crystal & space group & functional & result & experimental value \\
\hline
Mg2ZrO4 & P4122 & r2SCAN & calculated density 4.10 g/cm³; energy relative to competing phases 63 meV atom⁻¹; energy of cohesion 6.16 eV per atom & - \\
elpasolite Cs2NaScF6 & Fm-3m & r2SCAN & calculated density 4.34 g/cm³; energy relative to competing phases -33 meV atom⁻¹; energy of cohesion 4.75 eV per atom & - \\
gadolinium telluride Gd4Te7 & P-4m2 & r2SCAN & calculated density 7.39 g/cm³; energy relative to competing phases 42 meV atom⁻¹; energy of cohesion 4.38 eV per atom; DOS at EF 0.10 per eV per atom & - \\
magnesium nickel silicide MgNi3Si2 & P63/mmc & PBEsol & calculated density 5.84 g/cm³; energy relative to competing phases 23 meV atom⁻¹; DOS at EF 0.41 per eV per atom & - \\
CaB2C6 & Cccm & r²SCAN+rVV10 & calculated density 2.16 g/cm³; energy of cohesion 7.00 eV per atom; DOS at EF 0.003 per eV per atom & - \\
strontium silver nitride Sr8AgN4 & R-3m & r²SCAN+rVV10 & calculated density 3.88 g/cm³; energy relative to competing phases 26 meV atom⁻¹; energy of cohesion 3.56 eV per atom; DOS at EF 0.22 per eV per atom & - \\
technetium ruthenium hydride Tc6Ru2H & Fm-3m & r2SCAN & calculated density 11.42 g/cm³; energy relative to competing phases 103 meV atom⁻¹; energy of cohesion 5.79 eV per atom; DOS at EF 0.78 per eV per atom & - \\
SrLaZnRuO6 & P21 & r2SCAN & calculated density 6.55 g/cm³; energy relative to competing phases -16 meV atom⁻¹; energy of cohesion 5.45 eV per atom & - \\
Sr3Ga3Ge2TaO14 & P321 & r2SCAN & calculated density 5.42 g/cm³; energy relative to competing phases -19 meV atom⁻¹; energy of cohesion 5.58 eV per atom & - \\
lithium manganese oxide Li11Mn13O32 & C2/m & r²SCAN+U & calculated density 4.03 g/cm³; energy relative to competing phases 24 meV atom⁻¹; DOS at EF 0.17 per eV per atom & - \\
La6IrO12 & R-3 & r2SCAN & calculated density 6.64 g/cm³; energy relative to competing phases -12 meV atom⁻¹; energy of cohesion 6.54 eV per atom & - \\
PbBi2O6 & P42/mnm & HSE06 & calculated density 9.02 g/cm³; energy relative to competing phases 112 meV atom⁻¹ & - \\
iridium sulfide Ir3S8 & R-3 & PBEsol & calculated density 7.78 g/cm³; energy relative to competing phases -30 meV atom⁻¹; DOS at EF 0.29 per eV per atom & - \\
cesium praseodymium cadmium telluride CsPrCdTe3 & Cmcm & r²SCAN+rVV10 & calculated density 5.50 g/cm³; energy relative to competing phases -21 meV atom⁻¹ & density = 5.515 g/cm³ (orthorhombic, calculated from X-ray cell) \\
Hf6ON2 & P-31m & r2SCAN & calculated density 13.51 g/cm³; energy relative to competing phases 40 meV atom⁻¹; energy of cohesion 7.20 eV per atom; DOS at EF 0.64 per eV per atom & - \\
Li-Gd-Sn compound LiGdSn2 & P4/mmm & r2SCAN & calculated density 6.96 g/cm³; energy relative to competing phases 6 meV atom⁻¹; energy of cohesion 3.60 eV per atom; DOS at EF 0.39 per eV per atom & - \\